Calculated properties

At the r²SCAN level, a (100) slab of Ti-V compound TiV<sub>3</sub> (P4/nmm) (7.5 Å film) shows an E<sub>vac</sub> − E<sub>F</sub> of 3.50 eV.

At the GGA-PBEsol level, the (0001) surface of NbMo6 (R-3m) (19.1 Å film) shows an E<sub>vac</sub> − E<sub>F</sub> of 4.13 eV.

According to HSEsol, a (100) slab of Ta-Nb-Fe compound Ta<sub>3</sub>Nb<sub>2</sub>Fe (Cmmm) (9.0 Å film) (remark: doubtful) has an E<sub>vac</sub> − E<sub>F</sub> of 4.70 eV.

At the v2-sregTM level, a slab cut parallel to the (110) plane of Ru-Pd-Ga compound RuPdGa<sub>2</sub> (about 9 Å thick, with In for the outermost Ga) shows an E<sub>vac</sub> − E<sub>F</sub> of 4.36 eV.

According to HSE, a (110) slab of chromium tantalum carbide (CrTaC<sub>2</sub>) (P4/mmm) (10.8 Å film) (remark: doubtful) has an E<sub>vac</sub> − E<sub>F</sub> of 4.27 eV.

According to r²SCAN, a (110) slab of Zr-Ru-Rh-Ga compound ZrRuRhGa (F-43m) (4.4 Å film) has an E<sub>vac</sub> − E<sub>F</sub> of 4.14 eV.

According to TM, a (100) slab of scandium palladium silicide (Sc<sub>2</sub>PdSi<sub>2</sub>) (P4/mbm) (6.3 Å film) has an E<sub>vac</sub> − E<sub>F</sub> of 3.71 eV.

At the GGA-PBEsol level, the (110) surface of CoPtZn2 (Fm-3m) (6.2 Å film) shows an E<sub>vac</sub> − E<sub>F</sub> of 4.87 eV.

According to GGA-PBEsol, a slab cut parallel to the (11-20) plane of As1 Hg1 P1 (about 9 Å thick (on the ordered crystal's own axes), with Sb for the outermost P) has an E<sub>vac</sub> − E<sub>F</sub> of 4.35 eV.

At the optB88-vdW level, a (101) slab of tantalum molybdenum nitride (TaMoN) (P4/nmm) (8.6 Å film) shows an E<sub>vac</sub> − E<sub>F</sub> of 4.37 eV.

According to HISS+SOC, the (110) surface of Ti3MoSi4 (Cmc21) (11.7 Å film) has an E<sub>vac</sub> − E<sub>F</sub> of 4.65 eV.

At the GGA-PBEsol level, a (110) slab of Ti-Mo-Ir compound Ti<sub>4</sub>MoIr<sub>5</sub> (P4/mmm) (8.1 Å film) shows an E<sub>vac</sub> − E<sub>F</sub> of 4.44 eV.